DFT results

polar orthorhombic HfO2 (No. 29) with 3.12% of the anions replaced by N and 1.56% of the O sites vacant to balance charge, film orientation: (111), biaxial strain: -2%, cell: Hf32O61N2 by r2SCAN+rVV10 => volume per cation site 32.51 Å³, mean polar displacement of the anions from their fluorite sites 0.282 Å, mean in-plane stress (positive if tensile) -8.2 GPa
amorphous InGaZnO4 (cooled at 3 K/ps), In atom (bonded to 5 O at 2.05 to 2.33 Å), defect-free, quenched sample 2 by DFT (r2SCAN) (remark: such values missed their lab check, which had only other elements; a learned potential made the glass) => quadrupole coupling C_Q of ¹¹⁵In -183 MHz, field-gradient asymmetry η 0.85